DFT results

gaseous TiEt4, name: tetraethyltitanium / ωB97X-D3(BJ) / center-to-ligand Ti-C separation 2.068 Å / minimum C-Ti-C angle 109 degrees / widest angle at titanium between two Ti–C bonds 111 degrees
the gas-phase ligand exchange Ti(CH3)Cl3 + Al(C2H5)3 → Ti(C2H5)(CH3)Cl2 + Al(C2H5)2Cl / ωB97X-D3(BJ) / d(Ti–C) of the new bond in the first product 2.02 Å / Ti-C Mayer BO (bond formed, product 1) 1.12 / Ti Hirshfeld charge (first product) 0.47 e / d(Al–Cl) of the new bond in the second product 2.11 Å / second-product Mayer bond order for the newly created Al–Cl bond 1.14 / q_Hirshfeld(Al) in product 2 0.56 e